Simulation summary

We ran PBE on substitutional Sb on the Pb site (Sb(Pb)) in barium hafnium lead oxide Ba₂HfPbO₆ in P4/mmm, #123 (1 of 4 replaced) and found that its substitution energy is -1.84 eV.
We ran PBEsol on Sn substituting for Sb in FeSb3 in Im-3 (1 in 24) and found that its substitution energy is 0.35 eV.
We ran PBE on substitutional Fe on the Ti site (Fe(Ti)) in hafnium titanium hydride HfTiH₄ in R3̄m, #166 (1 of 4 replaced) and found that its substitution energy is 2.26 eV.
When substitutional Sb on the Ge site (Sb(Ge)) in chalcopyrite GeMgP₂ (1 of 8 replaced) is calculated with PET-OMAD-S+D3(BJ) (machine-learned potential), the substitution energy is 0.99 eV.
When substitutional As on the Ge site (As(Ge)) (site 3 of 3) in GePd₄Si in P6̄, #174 (1 of 6 replaced) is calculated with r²SCAN (remark: doubtful: it includes the strain energy of another functional's geometry), the substitution energy is 0.29 eV.
When P substituting for O (next to 3 Mg and 3 Zn) in MgZnO2 in C2/m (1 in 16) is calculated with SevenNet-0 (machine-learned potential), the substitution energy is 5.64 eV.
When O substituting for F in wurtzite LiF in P63mc (1 in 18) is calculated with PBEsol, the substitution energy is 4.48 eV.
We ran PET-OMat-S (machine-learned potential) on substitutional Zn on the Ga site (Zn(Ga)) in intermetallic Ti₂Ga in P6₃/mmc, #194 (1 of 12 replaced) and found that its substitution energy is 0.85 eV.
We ran SevenNet-l3i5 (machine-learned potential) on substitutional Si on the Ga site (Si(Ga)) in A15 GaNb₃ in Pm3̄n, #223 (1 of 8 replaced) and found that its substitution energy is -0.76 eV.
We ran r²SCAN on Al substituting for Si in Zn3Si2GeN6 in P31m (1 in 6) and found that its substitution energy is -0.72 eV.
We ran PBE on substitutional Sn on the Sb site (Sn(Sb)) in lanthanum bismuth antimonide La₄BiSb in I4mm, #107 (1 of 5 replaced) and found that its substitution energy is 0.88 eV.
We ran PBEsol on substitutional Ca on the Sr site (Ca(Sr)) in intermetallic SrCd in Pm3̄m, #221 (1 of 16 replaced) and found that its substitution energy is -0.01 eV.
When substitutional Se on the Cl site (Se(Cl)) in ClIRb₂ in P4/mmm, #123 (1 of 8 replaced) is calculated with LDA (remark: doubtful: it includes the strain energy of another functional's geometry), the substitution energy is 3.34 eV.
When substitutional Sb on the Si site (Sb(Si)) (site 2 of 2) in tantalum titanium silicide TaTi₃Si₄ in Pmmm, #47 (1 of 16 replaced) is calculated with PBE (remark: doubtful: it includes the strain energy of another functional's geometry), the substitution energy is 1.19 eV.
When substitutional Ge on the Al site (Ge(Al)) (site 1 of 2) in rhombohedral Al₄C₃ in R3̄m, #166 (1 of 16 replaced) is calculated with PET-OMat-S (machine-learned potential), the substitution energy is 1.66 eV.
We ran RPBE on substitutional Li on the Zn site (Li(Zn)) in indium gallium zinc oxide InGaZnO₄ in R3m, #160 (1 of 4 replaced) and found that its substitution energy is 1.12 eV.
We ran PET-OMAD-S (machine-learned potential) on Al substituting for Ge in a sheet of GeSe (under +0.75% of biaxial strain in its plane, 1 in 16) and found that its substitution energy is -0.69 eV.
When substitutional Ge on the Al site (Ge(Al)) in intermetallic Be₂Ir₄GaAl in R3̄m, #166 (1 of 4 replaced) is calculated with PBEsol, the substitution energy is 0.92 eV.
We ran r2SCAN+D3(BJ)-ATM on I substituting for Cl in Ac2O2BrCl in P4mm (1 in 4) (remark: doubtful: it includes the strain energy of another functional's geometry) and found that its substitution energy is 1.41 eV.
When substitutional I on the Te site (I(Te)) in antifluorite K₂Te (1 of 8 replaced) is calculated with PBEsol+D3(BJ) (remark: doubtful: it includes the strain energy of another functional's geometry), the substitution energy is 0.15 eV.
We ran PBEsol on Au substituting for Mg in MgCu2 in R-3m (under -1.5% of biaxial strain in the (111) plane, 1 in 8) and found that its substitution energy is -0.17 eV.
When substitutional Ga on the Al site (Ga(Al)) in indium aluminum oxide InAlO₃ in R3c, #161 (1 of 8 replaced) is calculated with PBEsol, the substitution energy is 2.97 eV.
When substitutional Pb on the Cd site (Pb(Cd)) in Cu3Au-type CdPt₃ (1 of 8 replaced) is calculated with r²SCAN, the substitution energy is 0.48 eV.
We ran PET-MAD-S 1.6 (machine-learned potential) on substitutional As on the C site (As(C)) in CGeSi₂ in P6₃mc, #186 (1 of 8 replaced) and found that its substitution energy is -0.31 eV.
When Cu substituting for Mg in MgCdSnSiO6 in R3 (1 in 4) is calculated with PBEsol, the substitution energy is 5.41 eV.
We ran PBE on Ga substituting for Ge in Mn3Ge in P63/mmc (1 in 6) (remark: doubtful) and found that its substitution energy is 0.33 eV.
When substitutional B on the C site (B(C)) (next to 3 Ti and 3 Zr) in zirconium titanium carbide ZrTi₂C₃ in P3̄m1, #164 (1 of 12 replaced) is calculated with LDA (remark: doubtful: it includes the strain energy of another functional's geometry), the substitution energy is 1.14 eV.
We ran PET-MAD-S 1.6 (machine-learned potential) on substitutional Ba on the Sr site (Ba(Sr)) in strontium titanium ruthenium oxide Sr₂TiRuO₆ in P4/mmm, #123 (1 of 8 replaced) and found that its substitution energy is 0.19 eV.
We ran PBE on substitutional Pb on the Al site (Pb(Al)) in CuAu-ordered AlAs₂In in P4̄m2, #115 (+3% (001) epitaxial strain, dopant fraction 1/8) and found that its substitution energy is 1.40 eV.
We ran PBEsol on substitutional S on the P site (S(P)) (site 1 of 2) in Al₆NP₅ in P31m, #157 (1 of 15 replaced) (remark: doubtful) and found that its substitution energy is -0.18 eV.
We ran PBEsol on substitutional Mn on the Ru site (Mn(Ru)) in marcasite-type As₂Ru in Pnnm, #58 (1 of 8 replaced) and found that its substitution energy is 0.63 eV.
We ran MACE-MPA-0 (machine-learned potential) on Co substituting for Pt in MnFePtNi5 in Immm (1 in 4) and found that its substitution energy is 0.49 eV.